DFT results

a-Si3N4 surface bearing 4.3 NH2 groups and 4.3 NH groups per nm², reaction [C2H3O2]* + Mo(C6H6)2 → [C2H3O2]Mo(C6H6)* + C6H6 at a full inhibitor layer of acetic acid (bound by AcOH + NH2* → C2H3O2* + NH3; 4.3 per nm²), less one molecule per cell,, 1.16 nm² surface unit cell, gas-phase pressure of 10 Pa; transition-state theory on ωB97M-V//r2SCAN+rVV10 (remark: not checked against measurements; from a constrained structure, not a true saddle; its edge-sharing tetrahedra may be unusually reactive; one patch of a glass that a learned potential made; the slab has a lower form; the true top may be higher; with estimated vibrations); Arrhenius activation energy Ea with the adsorbed state as initial state, T = 250 °C: 0.75 eV; log10 of the first-order rate constant for reaction of the adsorbed species, in s⁻¹, at 250 °C: 5.0
bare W(110), reaction SiMe3(NMe2) → C5H14NSi* + H* (by C-H scission; SiMe3(NMe2) = (dimethylamino)trimethylsilane), 1.13 nm² cell, gas at 10 Pa; transition-state theory on rev-vdW-DF2//r2SCAN+rVV10 (remark: this method missed its lab check on sticking probabilities); Arrhenius activation energy Ea with the adsorbed state as initial state, T = 250 °C: 0.23 eV; log10 of the first-order rate constant for reaction of the adsorbed species, in s⁻¹, at 250 °C: 9.8; log10 of the backward rate constant (s⁻¹) at 250 °C: 0.0; log10 of the reactive uptake coefficient at 250 °C: 0.0
pristine Ru(0001), reaction C5H14NSi* + H2O → SiMe3(NMe2) + OH* at a full inhibitor layer of (dimethylamino)trimethylsilane (bound by SiMe3(NMe2) → SiC5H14N* + ½ H2; 1.9 per nm²), 1.57 nm² surface unit cell, gas-phase pressure of 10 Pa; transition-state theory on optB88-vdW//r2SCAN+rVV10 (remark: r2SCAN+rVV10 missed its lab check on layers' densities and losses); Arrhenius activation energy Ea with the adsorbed state as initial state, T = 250 °C: 0.77 eV; log10 of the first-order rate constant for reaction of the adsorbed species, in s⁻¹, at 250 °C: 5.8; log10 of the backward rate constant (s⁻¹) at 250 °C: 4.5; Ea for desorption of the gaseous product (Arrhenius, 250 °C): 1.00 eV; log10 of the desorption rate constant of the gaseous product in s⁻¹ at 250 °C: 9.2; log10 of the reactive uptake coefficient at 250 °C: -7.0
amorphous HfO2 with 6.7 OH per nm², reaction [C6H6N]* + HfCp2Cl2 → Cl* + [C6H6N]Hf(C5H5)2Cl (HfCp2Cl2 = dichlorobis(cyclopentadienyl)hafnium) at a full inhibitor layer of aniline (bound by aniline + OH* → C6H6N* + H2O; 4.2 per nm²), 1.19 nm² cell, gas at 10 Pa; transition-state theory on HSE06-D3(BJ)//r2SCAN+rVV10 (remark: not checked against measurements; one patch of a glass that a learned potential made; with estimated vibrations); Arrhenius activation energy Ea with the adsorbed state as initial state, T = 250 °C: 2.22 eV; log10 of the first-order rate constant for reaction of the adsorbed species, in s⁻¹, at 250 °C: -8.0; log10 of the backward rate constant (s⁻¹) at 250 °C: -6.7; Ea for desorption of the gaseous product (Arrhenius, 250 °C): 1.18 eV; log10 of the desorption rate constant of the gaseous product in s⁻¹ at 250 °C: 6.5; log10 of the reactive uptake coefficient at 250 °C: -19.1
pristine Cu(111), reaction [C2H5S]* + Ru(tmm)(CO)3 → [C2H5S]Ru(tmm)(CO)2* + CO (Ru(tmm)(CO)3 = tricarbonyl(trimethylenemethane)ruthenium) at a full inhibitor layer of ethanethiol (bound by EtSH → C2H5S* + ½ H2; 6.1 per nm²), 1.48 nm² surface unit cell, gas-phase pressure of 10 Pa; transition-state theory on r2SCAN+rVV10 (remark: not checked against measurements; an upper limit; from a constrained structure, not a true saddle; other bonds change too; the true top may be higher; with estimated vibrations); Arrhenius activation energy Ea with the adsorbed state as initial state, T = 250 °C: 2.48 eV; base-10 logarithm of the Arrhenius A factor for reaction from the adsorbed precursor state in s⁻¹ at 250 °C: 13.6; log10 of the first-order rate constant for reaction of the adsorbed species, in s⁻¹, at 250 °C: -10.3; log10 of the reactive uptake coefficient at 250 °C: -25.7
bare Mo(110), reaction MoO2Cl2 → MoOCl2* + O* at a full inhibitor layer of methanethiol (bound by MeSH → CH3S* + ½ H2; 7.8 per nm²), 1.54 nm² cell, gas at 10 Pa; transition-state theory on optB88-vdW//r2SCAN+rVV10 (remark: not checked against measurements; from a constrained structure, not a true saddle; the adsorbed precursor is ionized, so this holds only at about one per cell; the top may be a constrained point on the way into the layer; with estimated vibrations); Arrhenius activation energy Ea with the adsorbed state as initial state, T = 400 °C: 0.93 eV; log10 of the first-order rate constant for reaction of the adsorbed species, in s⁻¹, at 400 °C: 5.2; log10 of the site-normalised forward rate (s⁻¹) at 400 °C, reverse step neglected: 0.4
amorphous SiO2 surface bearing 4.1 OH groups per nm², reaction O-H* + Ru(EtCp)2 → O-Ru(EtCp)* + EtCpH (Ru(EtCp)2 = bis(ethylcyclopentadienyl)ruthenium) at a full inhibitor layer of benzotriazole (bound by benzotriazole + OH* → C6H4N3* + H2O; 2.1 per nm²), 1.45 nm² surface unit cell, gas-phase pressure of 10 Pa; transition-state theory on optB88-vdW//r2SCAN+rVV10 (remark: not checked against measurements; an unconfirmed saddle; one patch of a glass that a learned potential made; the slab has a lower form; with estimated vibrations); Arrhenius activation energy Ea with the adsorbed state as initial state, T = 250 °C: 2.31 eV; log10 of the first-order rate constant for reaction of the adsorbed species, in s⁻¹, at 250 °C: -11.2; log10 of the backward rate constant (s⁻¹) at 250 °C: 5.0; log10 of the reactive uptake coefficient at 250 °C: -17.6
amorphous Al2O3 surface bearing 7.2 OH groups per nm², reaction [C6H5N]H* + AlMe3 → [C6H5N]AlMe2* + CH4 (AlMe3 = trimethylaluminium) at a full inhibitor layer of aniline (bound by aniline + OH* → C6H6N* + H2O; 4.5 per nm²), less one molecule per cell,, 1.11 nm² surface unit cell, gas-phase pressure of 10 Pa; transition-state theory on HSE06-D3(BJ)//r2SCAN+rVV10 (remark: not checked against measurements; one patch of a glass that a learned potential made; the slab has a lower form; with estimated vibrations); Arrhenius activation energy Ea with the adsorbed state as initial state, T = 250 °C: 0.91 eV; log10 of the first-order rate constant for reaction of the adsorbed species, in s⁻¹, at 250 °C: 0.5; log10 of the backward rate constant (s⁻¹) at 250 °C: 0.4; log10 of the reactive uptake coefficient at 250 °C: -7.0
bare TiN(100), reaction hexyne → C6H9* + H* (by C-H scission, on the surface's metal atoms; hexyne = 3-hexyne), 1.16 nm² cell, gas at 10 Pa; transition-state theory on optB88-vdW//r2SCAN+rVV10 (remark: r2SCAN+rVV10 missed its lab check on sticking probabilities); Arrhenius activation energy Ea with the adsorbed state as initial state, T = 250 °C: 1.08 eV; log10 of the first-order rate constant for reaction of the adsorbed species, in s⁻¹, at 250 °C: 3.1; log10 of the backward rate constant (s⁻¹) at 250 °C: 4.0; log10 of the reactive uptake coefficient at 250 °C: -6.0
Cu2O(100) surface bearing 5.6 bridging OH groups per nm², representing the native oxide of copper, reaction O-H* + SiMe3(NMe2) → O-SiMe3* + HNMe2 (SiMe3(NMe2) = (dimethylamino)trimethylsilane), 1.43 nm² surface unit cell, gas-phase pressure of 10 Pa; transition-state theory on HSE06-D3(BJ)//r2SCAN+rVV10 (remark: r2SCAN+rVV10 missed its lab check on sticking probabilities); Arrhenius activation energy Ea with the adsorbed state as initial state, T = 250 °C: 0.97 eV; log10 of the first-order rate constant for reaction of the adsorbed species, in s⁻¹, at 250 °C: 2.6; log10 of the backward rate constant (s⁻¹) at 250 °C: -5.2; log10 of the reactive uptake coefficient at 250 °C: -5.8
amorphous Ta2O5 surface bearing 4.7 OH groups per nm², reaction O-H* + Ru(EtCp)2 → O-Ru(EtCp)* + EtCpH (Ru(EtCp)2 = bis(ethylcyclopentadienyl)ruthenium) at a full inhibitor layer of trimethoxy(propyl)silane (bound by Si(nPr)(OMe)3 + H* → SiC5H13O2* + CH4O; 1.6 per nm²), 1.27 nm² surface unit cell, gas-phase pressure of 10 Pa; transition-state theory on optB88-vdW//r2SCAN+rVV10 (remark: not checked against measurements; an unconfirmed saddle; one patch of a glass that a learned potential made; the slab has a lower form; with estimated vibrations); Arrhenius activation energy Ea with the adsorbed state as initial state, T = 250 °C: 1.69 eV; log10 of the first-order rate constant for reaction of the adsorbed species, in s⁻¹, at 250 °C: -3.5; log10 of the reactive uptake coefficient at 250 °C: -12.3